Calculated properties

## S$_5$Sc$_6$Se (space group No. 12), P$_{\mathrm{S}}$ (site 2 of 3), site fraction 1/20
r2SCAN meta-GGA results
D(E) averaged from about 0.4 eV below to about 0.4 eV above E$_F$: 0.506 states/eV per atom

## ordered Mg$_{4.5}$Cd$_{0.5}$Au$_3$ (space group No. 162), two widely spaced dopants
HSE12s results
remark: doubtful: it includes the strain energy of another functional's geometry
E$_{int}$ of the pair (< 0 for attraction): -0.016 eV

## HfZrIr6 (space group P4/mmm), V substituting for Zr, 1 in 4
r2SCAN+SOC results
remark: doubtful: it includes the strain energy of another functional's geometry
energy of substitution: 1.12 eV

## NiPt5Al2 (space group I4/mmm)
EAM (force field) results
volume: 14.5 Å3/atom

## La5PSb4 (space group I4/mmm), (110) surface, 12.7 Å film
vdW-DF2 results
electron work function: 4.10 eV

## CuLuSi (space group No. 194)
r2SCAN meta-GGA results
formation enthalpy: -0.70 eV/atom

## AlN$_4$Sc$_2$Y (space group No. 12), neutral Y$_{\mathrm{Al}}$, simulation box of 32 atoms
LAK results
calculated largest energy gap near the Fermi level: 0.896 eV
calculated highest occupied to lowest unoccupied eigenvalue gap: 0.896 eV

## Rh$_3$SiY$_2$ (space group No. 194)
r2SCAN meta-GGA results
volume: 17.2 Å3/atom

## Zr4Cu6AlGa (space group Fmm2)
DFT (PBEsol) results
D(E) averaged from about 0.4 eV below to about 0.4 eV above E$_F$: 0.549 states/eV per atom
mixing energy relative to Zr$_2$Cu$_3$Ga and Zr$_2$Cu$_3$Al in the Fmmm structure: 0.681 meV per atom

## AtIPb (space group No. 8)
r2SCAN+rVV10 results
calculated VBM–CBM gap: 2.19 eV

## PdPt$_6$Ru (space group No. 123)
HSE06 hybrid DFT results
D(E) averaged from about 0.4 eV below to about 0.4 eV above E$_F$: 0.983 states/eV per atom

## AlMoTi$_2$(110) slab (space group No. 123), 6.8-Å-thick slab
HSEsol+SOC results
electron work function: 4.68 eV

## Ag$_2$As$_3$Au$_2$O$_8$P (space group No. 6)
r2SCAN+D3(BJ) results
average distance between P and its 3 nearest neighbours: 1.633 angstrom
average distance between As and its 3 nearest neighbours: 1.786 angstrom

## Co$_3$NiSi$_8$ (space group No. 123), Mn$_{\mathrm{Co}}$ (site 1 of 2), site fraction 1/12
r2SCAN meta-GGA results
D(E) averaged from about 0.4 eV below to about 0.4 eV above E$_F$: 0.327 states/eV per atom

## Ga$_2$Pd$_9$Ta (space group No. 123), Al$_{\mathrm{Ga}}$, site fraction 1/8
r2SCAN meta-GGA results
unit-cell parameter a: 3.912 angstrom
lattice parameter c: 11.65 angstrom
mean dopant-site bond length (CN = 12): 2.755 angstrom
relative change in volume per atom: -0.024 %

## IrPdTa$_{10}$ (space group No. 2)
r2SCAN+SOC results
formation enthalpy: -0.23 eV/atom